Crystal & Case & Theory & Remark & Result \\
\hline
Hf monomer at an A step (square microfacet) on Ir(111) & - & RPBE & - & adatom energy at the step bottom relative to the terrace -1.289 eV \\
the reaction SiH4* → SiH3* + H* on Si-terminated MnP-type RhSi(011) (axes b < a < c) precovered with 4.4 PF3 per nm² & 1.58 nm² cell & r2SCAN+rVV10//rev-vdW-DF2 & the same calculation in rev-vdW-DF2 missed its lab check on clean surfaces' barriers; an adsorbed state may be short-lived; it may split as it lands; no saddle was found on the path; the top lies below the separated reactants or products & energy barrier of the proposed pathway from the adsorbed reactant -0.11 eV \\
vapor-phase conversion of RhCl3 into RhHCl3F via HF oxidative addition & - & CCSD(T)//ωB97X-D3(BJ) & the same calculation in ωB97M-V missed its lab check on activation energies; a ground state's spin is unsure; part of the path wasn't followed, so the barrier may be higher; its basis overbinds saddles with such heavy atoms, so the barrier is probably too low & activation enthalpy at 298 K relative to the separated reactants on the triplet surface 170.5 kJ mol⁻¹ \\
polar Pca2₁ phase of HfO2 with 3.12 cat.% Ca and 6.25 cat.% Ta & mechanically free, single Hf29Ta2CaO64 SQS, monodomain, long axis as 1, polarization as 3, sign of P taken from the fluorite reference & DFT (LDA) & not checked against measurements & stiffness coefficient C11 420 GPa; stiffness coefficient C22 410 GPa; stiffness coefficient C33 393 GPa; stiffness coefficient C23 138 GPa; stiffness coefficient C13 133 GPa; stiffness coefficient C12 169 GPa \\
amorphous gallium-zinc oxide (2:1 Ga:Zn) & O atom (bonded to 3 Ga; 3.01 Å from the defect) at an O vacancy with one H 3.4 Å away (charge +1; as H on metal; the missing O was bonded to 2 Ga and 1 Zn; the metals nearest to the vacant site are Ga at 1.7 Å, Ga at 2.0 Å, Zn at 2.1 Å, Ga at 3.3 Å and Zn at 3.4 Å) & HSE06 on r2SCAN geometries & such values missed their lab check; a learned potential made the glass & NQCC C_Q for ¹⁷O 4.45 MHz \\
Bi_2 cluster on the clean RuO2(110) surface & most stable isomer lying flat on the surface & DFT (PBEsol) & includes a change of the slab's own moment; the slab's magnetism may be an artefact & smallest Bi-Bi separation within the cluster 3.05 Å; nearest-neighbour distance to surface O 2.18 Å; Bader charge transfer from the cluster to the support (positive when the cluster loses electrons) 1.19 e; cluster net spin magnetic moment from Hirshfeld analysis 0.0 μ_B; adhesion energy from a single-point free-cluster reference at the supported geometry (positive if bound) 4.05 eV \\
Ruddlesden-Popper Sr5Ti4O13 with 1 Sn for Ti in 2 formula units & stress-free, space group C2, the ideal Ruddlesden-Popper cell's axes a ≤ b & PBEsol on r2SCAN+rVV10 geometries & not checked against measurements & mean Born effective charge Z*aa of Sr 2.47 e; mean Born effective charge Z*bb of Sr 2.47 e; avg. Sr Born effective charge (BEC, cc component) 2.66 e; mean Born effective charge Z*aa of Ti 6.95 e; mean Born effective charge Z*bb of Ti 6.95 e; avg. Ti Born effective charge (BEC, cc component) 6.20 e \\
F2 adsorbed on bare monoclinic HfO2(001) & coverage 0.95 per nm², reacted: split into 2 × F (on Hf), 1 F-F bond opened & r2SCAN+rVV10 & not checked against measurements; the surface is metastable, as it has a lower form & energy of reactive adsorption from the gas phase, negative for exothermic adsorption -6.70 eV \\
zinc-blende aluminium phosphide & La_{Al} center, neutral defects at 1e20 cm⁻³ & PBEsol (partly with r2SCAN force constants) + T-matrix and Boltzmann transport & the same calculation in r2SCAN missed its lab check; from a small supercell, whose images affect the defect strongly & lattice thermal conductivity κL at 200 K 40.1 W/m-K; lattice thermal conductivity κL at 400 K 25.9 W/m-K; lattice thermal conductivity κL at 600 K 19.0 W/m-K \\
Si dangling bond back-bonded to one Ge, one O and one Si near the interface of HfO2/SiO2 on Si0.5Ge0.5(001) pseudomorphically strained to Si & 0.4 Å into the Si0.5Ge0.5 from interface 4, the lower (001) face of Si0.5Ge0.5 against SiO2, total charge 0, reaction: Si-H + HF → Si-F + H2 & r2SCAN+rVV10 + transition-state theory with a kT/h prefactor & one path at one site in one model; not checked against measurements & log10(kf/s⁻¹) with zero-point energy correction at 125 °C -5.7; log10(kf/s⁻¹) with zero-point energy correction at 400 °C 2.1; log10(k_rev/s⁻¹) with zero-point energy correction at 125 °C -19.6; log10(k_rev/s⁻¹) with zero-point energy correction at 400 °C -6.1 \\
adsorbate-free CoSi2(111) cut to expose an intact Si-Co-Si sandwich layer & surface Co atom (bonded to 7 Si, and to Cl of the adsorbate; 0.5 Å below the adsorbate-free surface's top heavy atom) beside reacted GaCl3 (split into Cl2Ga (on Co and Si) and Cl (on Co and Si)), at a coverage of 0.91/nm² & PBEsol ΔSCF on r2SCAN+rVV10 geometries & its lab check passed, but had no case like this; other products may be lower & EB(Co 2p3/2) − EB(substrate Co 2p3/2) -0.22 eV \\
ScF3(100) at its fivefold site & ligand transfer F* + BBr3 → Br* + BFBr2, which hands Br to a top Sc atom (originally bonded to 5 F), 1.62 nm^2 surface supercell & rev-vdW-DF2//r2SCAN+rVV10 & r2SCAN+rVV10 missed its lab check on barriers; a higher saddle may lie on the way; a lower path may exist; the saddle covers only a later part of the step & intrinsic activation energy (relative to the adsorbed reactant) 0.27 eV; transition state energy with respect to the separated reactants -0.88 eV \\